According to transition-state theory on ωB97M-V//r²SCAN+rVV10, (1,3-cyclohexadiene)(p-cymene)ruthenium adsorbed on a full inhibitor layer of (dimethylamino)trimethylsilane (bound by SiMe3(NMe2) + H* → SiC3H9* + C2H7N; 0.7 per nm²) on amorphous SiO<sub>2</sub> with a methylated surface, used as a model of SiOCH, having 2.8 Si-CH<sub>3</sub> and 1.4 OH per square nanometer (1.45 nm² cell, gas at 10 Pa) (remark: not checked against measurements; one patch of a glass that a learned potential made; the slab may have a lower form; with estimated vibrations) has a log10 of the equilibrium fractional coverage by the intact molecule, ignoring reactions (250 °C) of -6.8. At the RPBE//rev-vdW-DF2 level, the reaction CHNH* → CNH* + H* on Si-terminated ZrSi2(021) (axes c < a < b) shows an activation barrier from the adsorbed reactant of 1.18 eV. At the ωB97M-V/SMD//B3LYP-D4 with no outer waters and a literature proton hydration energy level, [Ru(C<sub>3</sub>H<sub>4</sub>N<sub>2</sub>)(H<sub>2</sub>O)<sub>5</sub>]²⁺(aq) ⇌ [Ru(C<sub>3</sub>H<sub>4</sub>N<sub>2</sub>)(OH)(H<sub>2</sub>O)<sub>4</sub>]⁺(aq) + H⁺(aq) (ligand, in any protonation state: imidazole) (remark: this method missed its lab check; the method's mean absolute error on like measurements is 4.1 log units) shows a pKa at 25 °C of 9.1 and a standard Gibbs energy of reaction at 25 °C of 51.7 kJ/mol. At the r2SCAN meta-GGA level, a Zn atom (bonded to 5 O; 3.62 Å from the defect) at an O vacancy holding two H (charge 0; as two H on metals; the missing O was bonded to 3 In and 1 Ga; nearest metals Ga at 1.7 Å, In at 2.1 Å, In at 2.3 Å, In at 2.6 Å and Zn at 3.4 Å) in a-InGaZnO<sub>4</sub> (remark: such values missed their lab check; a learned potential made the glass) shows a quadrupole coupling C_Q of ⁶⁷Zn of 31.9 MHz and a field-gradient asymmetry η of 0.38. According to r²SCAN+rVV10//rev-vdW-DF2, MoO(C<sub>6</sub>H<sub>6</sub>) on Mo(321) (remark: the same calculation in rev-vdW-DF2 missed its lab check) has a formation energy (against Mo(s), CH4(g), H2O(g) and H2(g)) of 2.67 eV. According to PBEsol on rescaled r²SCAN geometries, a suspended (110)-oriented film, 2.35 nm in thickness, of Nb (Im-3m) (10 atomic layers) (remark: this method missed its lab check on elements' work functions) has a work function of 4.60 eV. At the HSE06 on r²SCAN geometries level, Sb on Si's site at the 90° Shockley partial in Si (Fd-3m) (Burgers vector 1/6⟨112⟩, line along ⟨110⟩, glide plane (111), core structure: glide set, with the double-period reconstruction, one defect per 15.4 Å of line) (remark: not checked against measurements) shows a most stable charge state (at the core, Fermi level at mid-gap) of 1 e and a most stable charge state (in the bulk, Fermi level at mid-gap) of 1 e. At the r²SCAN-D4//ωB97X-D3(BJ) level, gaseous GeH2(GeH3) (name: (germyl)dihydridogermanium) (remark: not checked against measurements) shows a vertical ionization energy of 8.31 eV, an adiabatic ionization energy of 7.60 eV, a vertical electron affinity of 1.19 eV, an adiabatic electron affinity of 2.04 eV and an anion vertical detachment energy of 2.67 eV. According to r²SCAN-D4//ωB97X-D3(BJ), the gas-phase dissociative ionization e⁻ + LaCp → La⁺ + Cp + 2 e⁻ (remark: not checked against measurements; a ground state's spin is unsure; an atom's spin-orbit lowering may be too small) has a thermochemical threshold energy at 0 K of 9.51 eV. According to rev-vdW-DF2, the reaction CHCHCHCCCHO* → CCHCHCCCHO* + H* on Rh(211) (remark: this method missed its lab check) has an activation barrier from the adsorbed reactant of 0.39 eV. At the HSE06 on r²SCAN geometries level, an O atom (bonded to 3 In; 3.81 Å from the defect) at an O vacancy holding one H (charge +1; as H on metal; the missing O was bonded to 4 In; nearest metals In at 2.0 Å, In at 2.5 Å, In at 2.6 Å, In at 3.0 Å and In at 3.7 Å) in a-In<sub>2</sub>O<sub>3</sub> (remark: such values missed their lab check; a learned potential made the glass) shows a quadrupole coupling C_Q of ¹⁷O of 5.37 MHz. At the RPBE//r²SCAN+rVV10 level, the etch step (*Si)SiCl3 → *SiCl + SiCl2(g) (SiCl2 leaving; once the site has reacted with 2 HCl) on Si0.5Ge0.5(100)-(2×1), with one Cl on each dimer atom (1.22 nm² cell) (remark: r2SCAN+rVV10 missed its lab check on desorption; includes the strain of a crowded layer; one random arrangement of the alloy) shows a reaction energy (to the separated products) of -0.07 eV and a desorption energy of the gaseous product of -0.43 eV. According to rev-vdW-DF2//r²SCAN+rVV10, the reaction Ru(EtCp)2 → Ru(EtCp)* + EtCp* (Ru(EtCp)2 = bis(ethylcyclopentadienyl)ruthenium) at a full inhibitor layer of trichloro(propyl)silane (bound by Si(nPr)Cl3 → SiC3H7Cl2* + Cl*; 2.0 per nm²), less one molecule per cell, on clean Cu(111) surface (1.48 nm² cell) (remark: not checked against measurements; an unconfirmed saddle; the inhibitors move aside, over an unknown barrier) has a transition-state energy (relative to the separated reactants) of 0.24 eV, an activation barrier (from the adsorbed state) of 1.31 eV and a shift of the transition-state energy by the inhibitor (inhibited less uninhibited surface, each at its best site) of 0.14 eV. At the PBEsol on r²SCAN geometries level, the (0001) I3 (T2) stacking fault in GaN (P6<sub>3</sub>mc) (remark: not checked against measurements) shows a fault energy of 40.7 mJ/m². According to ωB97M-V/SMD//B3LYP-D4, Si–Ge bond cleavage in SiH<sub>3</sub>-GeH<sub>3</sub> (a cluster model of SiGe) by HF in aqueous solution (3 further explicit waters, etchant at 1 mol/L, associative path) (remark: this method missed its lab check) has an electronic energy of the reactant complex relative to the separated reactants of -16.2 kJ/mol, an electronic energy of the first transition state relative to the separated reactants (Si-F forms and 2 H transfers) of 32.7 kJ/mol, an electronic energy of the intermediate relative to the separated reactants (adduct) of 28.3 kJ/mol, an electronic energy of the second transition state relative to the separated reactants (Si-Ge breaks and 2 H transfers) of 56.8 kJ/mol and an electronic energy of the product complex relative to the separated reactants of -89.0 kJ/mol. At the HSE06 on r²SCAN geometries level, an In atom (with a share of the trapped electrons; neighbours O at 2.08, 2.13, 2.19, 2.29 and 2.42 Å; nearest metal In at 3.03 Å; 2.13 Å from the defect) at an O vacancy (charge 0; the missing O was bonded to 4 In; nearest metals In at 1.9 Å, In at 2.1 Å, In at 2.2 Å, In at 2.6 Å and In at 3.6 Å) in a-In-Ga-O (cation ratio In:Ga = 2:1) (remark: such values missed their lab check, which had only other elements; a learned potential made the glass; it may ionize in a larger cell) shows a quadrupole coupling C_Q of ¹¹⁵In of -198 MHz and a field-gradient asymmetry η of 0.58. According to rev-vdW-DF2, decomposition of surface-bound Ru(cyclo-C(CHCH<sub>3</sub>)CHCHCHCHCH) to adsorbed Ru and adsorbed cyclo-C(CHCH<sub>3</sub>)CHCHCHCHCH on ruthenium (0001) (remark: this method puts whole depositions too far uphill) has a reaction energy (each species adsorbed separately) of -0.45 eV. At the HSE06 at r²SCAN's lattice level, gallium-site boron complexed with hydrogen at an interstitial site in zinc-blende GaAs (F-43m) (charge 0, C3v symmetry, local vibrational mode: the 2nd highest of 4, a bend or wag of H across its bond to B, 2-fold degenerate) shows a harmonic wavenumber (64-site cell, one k-point) of 792 cm-1. At the r2SCAN meta-GGA level, S on O's site in monoclinic HfO2 (P21/c) (on the O site with 3 Hf neighbours at a mean 2.08 Å, net spin 1 μB at charge +3 and 0 μB at charge +2) (remark: it has rearranged away from the named sites; one charge is never the lowest (negative U); such values missed their lab check) shows an effective phonon energy (charge +3, along the +3/+2 configuration coordinate) of 37 meV, a relaxation energy (charge +2, from the geometry of charge +3) of 1.21 eV, a Huang Rhys factor (charge +2, from the geometry of charge +3) of 37, an effective phonon energy (charge +2, along the +3/+2 configuration coordinate) of 28 meV and an emission width at 0 K (electron capture at charge +3) of 0.40 eV. At the PBEsol + Boltzmann transport with a constant mean free path level, Pt<sub>3</sub>Sb (I4/mmm) (r2SCAN structure) (remark: the same calculation in r2SCAN missed its lab check; so anisotropic that a polycrystal's value can lie far from the mean) shows an apparent carrier density from the size of the mean Hall coefficient at 295 K of 0.677 ×10²² cm⁻³ and a Hall mobility at 295 K per nm of mean free path of 1.73 cm²/(V s). According to r²SCAN-D4/SMD//B3LYP-D4 with 12 explicit outer waters, the solution-phase equilibrium HPO<sub>4</sub>²⁻ + [Cd(H<sub>2</sub>O)<sub>7</sub>]²⁺ ⇌ [Cd(HPO<sub>4</sub>)(H<sub>2</sub>O)<sub>5</sub>]⁰ + 2 H<sub>2</sub>O (solvent: water) (ligand, in any protonation state: phosphate) (remark: the same calculation in ωB97M-V/SMD missed its lab check; the method's mean absolute error on like measurements is 1.9 log units) has a log10 of the binding constant at 25 °C of 4.6. At the HSE06 on r²SCAN+rVV10 geometries level, a free-standing SnO<sub>2</sub>(100) thin film (rutile, P42/mnm, 2 cation layers) (bare) (remark: not checked against measurements; the k-mesh can miss a band edge) shows an ionisation energy (mean of both faces) of 9.16 eV, an electron affinity (mean of both faces) of 5.80 eV and a calculated band gap (counting any surface states) of 3.4 eV. According to r2SCAN meta-GGA, the Σ = 3 asymmetrical [1-10] tilt boundary (552)/(112) in b.c.c. iron (remark: not checked against measurements; r2SCAN probably overstates its magnetism) has a work of separation of 4.11 J/m². According to optB88-vdW//rev-vdW-DF2, cleavage of oxygen from surface-bound MoOI, with MoI and O both staying adsorbed, on Mo<sub>3</sub>Si(110) terminated by silicon (remark: this method puts whole depositions too far uphill) has a reaction energy (each species adsorbed separately) of 0.42 eV. At the r²SCAN+rVV10 level, a single Cu adatom on a pseudomorphic Cu monolayer on W(110) (remark: the added element's arrangement is assumed) shows a distance to the nearest Cu atom (at the easiest hop's saddle) of 2.28 Å, a height above the clean surface's outermost atom (at the easiest hop's saddle) of 1.51 Å, a Bader charge (at the easiest hop's saddle) of -0.08 e and a magnitude of its Hirshfeld spin moment (at the easiest hop's saddle) of 0.00 μB. According to HSE06-D3(BJ)//r²SCAN+rVV10, the reaction NH3(g) + H* → NH2* + H2(g) (exchange with a surface group; the two bonds swap partners) at a surface C atom on H-terminated 4H-SiC(000-1) (0.98 nm² cell) (remark: not checked against measurements) has an adsorption energy before reaction (negative if bound) of -0.16 eV, a reaction energy (from the separated reactants to the separated products) of 1.27 eV, a reaction energy (from the separated reactants to the adsorbed products, before desorption) of 1.21 eV and a desorption energy of the gaseous product of 0.07 eV. At the HSE06 on r²SCAN geometries level, a Ga atom (neighbours O at 1.85, 1.88 and 1.89 Å; nearest metal Ga at 2.87 Å; 1.87 Å from the defect) with the most spin in its sphere at an O vacancy holding one H (charge 0; as H on metal; the missing O was bonded to 3 Ga; nearest metals Ga at 1.9 Å, Ga at 1.9 Å, Ga at 2.0 Å, Ga at 3.3 Å and Ga at 3.3 Å) in amorphous oxide with a metal composition of In:Ga:Zn = 1:3:2 (remark: a learned potential made the glass; it may ionize in a larger cell; this form is never the stable one in HSE06) shows a net s spin on the atom (in its PAW sphere) of 0.187 electrons, a net p spin on the atom (in its PAW sphere) of 0.127 electrons and a net d spin on the atom (in its PAW sphere) of 0.003 electrons. According to r2SCAN meta-GGA, Ir (Fm-3m) (under a constant hydrostatic pressure of 8 GPa, in tension along [100], other stresses relaxed, stress and strain counted from the hydrostatic state) (remark: past the first instability in r2SCAN) has a transverse strain (along [010], at 27.5% tensile strain) of -5.6 %, a transverse strain (along [010], at 30% tensile strain) of -6.0 % and a transverse strain (along [010], at 32.5% tensile strain) of -6.4 %. According to DFT (PBEsol), polar orthorhombic Hf<sub>0.5</sub>Zr<sub>0.5</sub>O<sub>2</sub> containing Si on 3.12% of cation sites and uncompensated V_O on 1.56% of O sites (stress-free, one quasi-random Zr16Hf15SiO63 cell, single domain, axis 1 the long one and 3 along the polarization as counted from fluorite) (remark: not checked against measurements) has an elastic constant C44 of 81 GPa, an elastic constant C55 of 83 GPa and an elastic constant C66 of 113 GPa. According to RPBE ΔSCF on r²SCAN+rVV10 geometries, a surface Co atom (bonded to H and 7 Si, and to C of the adsorbate; 0.4 Å below the adsorbate-free surface's top heavy atom) beside intact adsorbed MgCp2 on adsorbate-free CoSi<sub>2</sub>(111) cut to expose an intact Si-Co-Si sandwich layer (coverage 0.91 per nm²) (remark: its lab check passed, but had no case like this; partly dissociated, with a bond stretched by over 18%; its calibration, in a metal, may not carry over) has a core-level Co 2p3/2 binding energy (from the Fermi level, calibrated to one measured line) of 778.49 eV. According to r2SCAN meta-GGA, an O atom (bonded to 1 Ti at 1.92 Å and 3 Hf at 2.19 to 2.43 Å; bonded to the added Ti; 4.2 Å into the monoclinic HfO2(010) from the electrode's outer plane) at Ti on Hf's site (3.2 Å into the monoclinic HfO2(010) from the electrode's outer plane) in a stack of monoclinic HfO<sub>2</sub>(010) sandwiched between TiN(001) electrodes with an excess of 3.7 O atoms/nm² (remark: one small model of the interface) has a Bader charge of O (ground state) of -1.32 e and a gain of electrons on the atom with a core hole (in the bands within about 1 eV of the Fermi level) of 0.00. At the LDA on r²SCAN geometries level, shear displacement of 1/6[11-2] across the (111) slip plane in ZnS (F-43m) (in the glide set, beside an intrinsic fault, as in twinning) (remark: not checked against measurements) shows a unstable stacking fault energy (relaxed only along the normal, relative to the perfect crystal) of 893 mJ/m² and a fault energy after the whole slip (relaxed only along the normal, relative to the perfect crystal) of 14.9 mJ/m².